Calculated properties

formula; symmetry; method; self-consistent r2SCAN anisotropy field [T]; κ (magnetic hardness, r2SCAN, self-consistent); upper bound on the magnetic energy product calculated self-consistently with r²SCAN [kJ/m³]; magnetic polarization (J = μ_0M) from r2SCAN [T]
tetragonal Fe5RhN4; #115; r²SCAN; -9.4; 0.00; 0; 0.38
trigonal VCoAsTe; #156; r²SCAN; 8.6; 2.93; 50; 0.50